{"compound": "PtSSe", "space_group": "P3m1", "method": "HSE06+D3(BJ)", "remark": "doubtful: it relaxed to a cell whose proportions differ from the given one's by over 8%", "computed band gap [eV]": 0.00}